Calculated properties

## (103) SrNi₂Ge₂ surface [I4/mmm], NM calculation
r²SCAN results
surface formation energy: 0.90 J/m^2

## Be₅Te₃Se₂ [I4̄m2]
HSE06 results
theoretical direct gap Eg^dir: 2.71 eV
theoretical energy gap including spin-orbit interaction: 2.36 eV

## praseodymium disilicide [I4₁/amd]
r²SCAN results
incompressibility: 84 GPa

## Pt3P2S8 [P-3m1]
a calculation of effective masses (r2SCAN on HSE06's structure, without spin-orbit coupling) results
m*_DOS,e: 1.74 m0
density of states effective mass of holes mdh: 6.15 m0
direction-averaged hole mass: 1.54 m0
minimum CB to CB+1 separation ΔE_min around the CBM: 0.29 eV
electron effective mass in the lightest direction: 1.07 m0
electron effective mass in the heaviest direction: 1.14 m0

## MgZrN₂ [R3̄m]
HSE06 results
theoretical direct gap Eg^dir: 3.21 eV
ρ_calc: 5.24 g cm⁻³
E_compound − E_competing phases: 10 meV atom⁻¹

## Sr2Ti3Nb4O18 [P21/c]
GW (G₀W₀@r2SCAN) results
theoretical band gap Eg: 4.68 eV

## Ba4CaCrSi8B4O28 [Fmm2]
PBE0 results
theoretical band gap Eg: 5.49 eV

## β-gallia
an optimally tuned hybrid with spin-orbit coupling results
theoretical band gap Eg: 5.12 eV
experiment: band gap = 4.9 eV (monoclinic)

## (010) Ag₈Cd₄Ge₃NbTe₁₂Se₄ surface [Cm]
r2SCAN+rVV10 results
workfunction: 5.33 eV

## (0001) WCo₇ surface [P6̄m2]
r²SCAN results
surface formation energy: 2.35 J/m^2

## (101̄1) hexagonal nickel(II) telluride surface
RPBE results
ΔE_O (RPBE): 1.96 eV
ΔE_ads(CO) at the RPBE level: -0.49 eV
E_ads(O) − E_ads(CO) (RPBE): 2.45 eV

## MnCoAl₅ [P4/mmm]
r²SCAN results
mean formation energy of a set of vacancies: 0.89 eV